| Formula | Symmetry | System | Theory | Remark | Result |
|---|---|---|---|---|---|
| lithium niobate-type ZnGeO$_{3}$ | - | $\mathrm{Al_{Zn}}$ | HSE06 hybrid DFT | - | ε(+/0) − E$_{v}$ 3.67 eV; E$_{c}$ − ε(+/0) 0.01 eV |
| InGa$_{2}$Te$_{3}$ (indium gallium telluride) | C2/m, no. 12 | $\mathrm{I_{Te}}$, site 4i at 0.47 0 0.68 | HSE06 hybrid DFT | - | ε(+/−) − E$_{v}$ 1.20 eV; E$_{c}$ − ε(+/−) 0.42 eV |
| BiZn2VO6 | P-1 | V vacancy | DD-RSH-CAM | - | ε(2+/+) − E$_{v}$ 0.93 eV; E$_{c}$ − ε(2+/+) 4.25 eV; ε(+/2−) − E$_{v}$ 2.71 eV; E$_{c}$ − ε(+/2−) 2.47 eV; ε(4−/5−) − E$_{v}$ 3.80 eV; E$_{c}$ − ε(4−/5−) 1.37 eV |
| kesterite Ag2ZnGeS4 | I-4 | Ge vacancy | r²SCAN with HSE06 band edges | further charges may be stable | ε(−/2−) − E$_{v}$ 1.51 eV; E$_{c}$ − ε(−/2−) 0.65 eV |
| MoSeS | P$\bar{3}$m1, no. 164 | $\mathrm{Tm_{Mo}}$ | r²SCAN+rVV10 with HSE06 band edges | further charges may be stable; 4f levels left out | ε(0/−) − E$_{v}$ 0.25 eV; E$_{c}$ − ε(0/−) 1.01 eV |
| Ba$_{2}$Ho(BO$_{3}$)$_{2}$Cl | P2$_{1}$/m, no. 11 | $\mathrm{Si_{B}}$, site 2e at 0.62 0.25 0.27 | HSE06 hybrid DFT | further charges may be stable; 4f levels left out | ε(+/−) − E$_{v}$ 4.33 eV; E$_{c}$ − ε(+/−) 1.49 eV |
| HgZnSe2 | I-42d | Se on Zn's site | r²SCAN+rVV10 with HSE06 band edges | further charges may be stable | ε(2+/+) − E$_{v}$ 0.21 eV; E$_{c}$ − ε(2+/+) 0.79 eV; ε(+/0) − E$_{v}$ 0.42 eV; E$_{c}$ − ε(+/0) 0.58 eV |
| GeS$_{2}$ | P4$_{2}$/nmc, no. 137 | $\mathrm{N_{S}}$ | HSE06 hybrid DFT | - | ε(+/0) − E$_{v}$ 0.91 eV; E$_{c}$ − ε(+/0) 1.35 eV; ε(0/−) − E$_{v}$ 0.97 eV; E$_{c}$ − ε(0/−) 1.30 eV |
| GaAlO$_{3}$ (gallium aluminum oxide) | R32, no. 155 | $\mathrm{V_{Ga}}$ | r²SCAN with HSE06 band edges | - | ε(2−/3−) − E$_{v}$ 2.81 eV; E$_{c}$ − ε(2−/3−) 3.21 eV |
| InAs (indium arsenide) | - | $\mathrm{Mg_{i}}$ | r²SCAN+rVV10 with HSE06 band edges | further charges may be stable | ε(2+/+) − E$_{v}$ 0.41 eV; E$_{c}$ − ε(2+/+) 0.01 eV; ε(+/0) − E$_{v}$ 0.42 eV; E$_{c}$ − ε(+/0) 0.00 eV |
| Sr$_{2}$ZnP$_{2}$ (strontium zinc phosphide) | Ibam, no. 72 | $\mathrm{Sr_{i}}$ | HSE06 hybrid DFT | further charges may be stable | ε(2+/+) − E$_{v}$ 1.29 eV; E$_{c}$ − ε(2+/+) 0.11 eV; ε(+/0) − E$_{v}$ 1.37 eV; E$_{c}$ − ε(+/0) 0.03 eV |
| GaSe (gallium selenide) | C2/m, no. 12 | $\mathrm{As_{Se}}$, site 4i at 0.34 0 0.32 | r²SCAN+rVV10 with HSE06 band edges | - | ε(0/−) − E$_{v}$ 0.24 eV; E$_{c}$ − ε(0/−) 1.91 eV |
| Li$_{2}$Pt(IO$_{3}$)$_{6}$ | P3, no. 143 | $\mathrm{V_{Li}}$, site 1b at 1/3 2/3 0.45 | r²SCAN with HSE06 band edges | further charges may be stable | ε(0/−) − E$_{v}$ 0.65 eV; E$_{c}$ − ε(0/−) 2.89 eV |
| 3C-SiC | F$\bar{4}$3m, no. 216 | $\mathrm{Al_{Si}}$-$\mathrm{Al_{Si}}$ pair | HSE06 hybrid DFT | - | ε(0/−) − E$_{v}$ 0.09 eV; E$_{c}$ − ε(0/−) 2.13 eV; ε(−/2−) − E$_{v}$ 0.87 eV; E$_{c}$ − ε(−/2−) 1.36 eV |
| Ag$_{2}$BeSnS$_{4}$ (silver beryllium tin sulfide) | I$\bar{4}$, no. 82 | $\mathrm{N_{S}}$ | DD-RSH-CAM | - | ε(0/−) − E$_{v}$ 0.93 eV; E$_{c}$ − ε(0/−) 1.59 eV |
| CsAg$_{5}$Te$_{3}$ (cesium silver telluride) | P4$_{2}$/mnm, no. 136 | $\mathrm{H_{i}}$ | DD-RSH-CAM | - | ε(+/0) − E$_{v}$ 0.67 eV; E$_{c}$ − ε(+/0) 0.01 eV |
| zinc-blende SiGe | - | $\mathrm{As_{Si}}$-$\mathrm{P_{Ge}}$ pair, an ordered alloy | r2SCAN meta-GGA | As_Si–P_Ge(+2) can rearrange into a lower defect; As_Si–P_Ge can rearrange into a lower defect | ε(2+/+) − E$_{v}$ 0.07 eV |
| Sr$_{4}$Hf$_{3}$SnO$_{12}$ (strontium hafnium tin oxide) | P$\bar{1}$, no. 2 | $\mathrm{Sb_{Sn}}$ | HSE06 hybrid DFT | - | ε(+/−) − E$_{v}$ 4.31 eV; E$_{c}$ − ε(+/−) 1.62 eV |
| β-Zn$_{2}$P$_{2}$O$_{7}$ | - | $\mathrm{V_{O}}$, site 8j at 0.22 0.15 0.22 | r²SCAN with HSE06 band edges | further charges may be stable | ε(2+/0) − E$_{v}$ 2.97 eV; E$_{c}$ − ε(2+/0) 2.97 eV |
| Tl$_{2}$HfSe$_{3}$ (thallium hafnium selenide) | P2$_{1}$/m, no. 11 | $\mathrm{As_{Se}}$, site 2e at 0.69 0.25 0.01 | HSE06 hybrid DFT | - | ε(0/−) − E$_{v}$ 0.00 eV; E$_{c}$ − ε(0/−) 1.02 eV |
| Ru2Si3 | Pbcn | Ga on Si's site, site 8d at 0.13 0.4 0.4 | DD-RSH-CAM | - | ε(0/−) − E$_{v}$ 0.00 eV; E$_{c}$ − ε(0/−) 0.87 eV |
| Ca2MgO3 | P-3m1 | O vacancy, site 2d at 1/3 2/3 0.85 | DD-RSH-CAM | further charges may be stable | ε(2+/+) − E$_{v}$ 3.55 eV; E$_{c}$ − ε(2+/+) 3.99 eV; ε(+/0) − E$_{v}$ 4.97 eV; E$_{c}$ − ε(+/0) 2.57 eV |
| β-Ga2O3 | C2/m | vacancy of Ga next to interstitial H | PBE0 | the host may rearrange around v_Ga–H_i(+1); v_Ga–H_i can rearrange into a lower defect | ε(+/−) − E$_{v}$ 1.91 eV |
| KTlO$_{2}$ (potassium thallium oxide) | R$\bar{3}$m, no. 166 | $\mathrm{F_{O}}$ | HSE06 hybrid DFT | further charges may be stable | ε(+/0) − E$_{v}$ 2.05 eV; E$_{c}$ − ε(+/0) 0.03 eV |